An In atom (neighbours O at 2.06, 2.10, 2.13, 2.18 and 2.29 Å; H at 2.18 Å; nearest metal Zn at 3.16 Å; 2.18 Å from the defect) at interstitial H (charge 0; as H on metal; nearest metals Zn at 1.7 Å, In at 2.2 Å, Zn at 2.5 Å, Ga at 2.8 Å and In at 3.1 Å) in underdense amorphous InGaZnO$_4$ of density 5.24 g/cm³ was studied in r2SCAN meta-GGA (remark: a learned potential made the glass; the structure isn't a minimum in HSE06; this form is never the stable one in HSE06), where its atomic s spin population ρ$_s$ in the PAW sphere equals -0.004 electrons, its p-orbital spin population in the atom's PAW sphere equals -0.001 electrons and its spin-up minus spin-down d occupation in the atom's PAW sphere equals 0.009 electrons.